First-principles data

formula & case & functional & remark & ionization potential [eV] \\
\hline
hafnium nitride bromide (HfNBr) & two-dimensional crystal, under an in-plane biaxial strain of +3% & DFT-PBEsol & - & 6.30 \\
ZrSSe & two-dimensional crystal, under an in-plane biaxial strain of +3% & DFT (LDA) & doubtful & 5.97 \\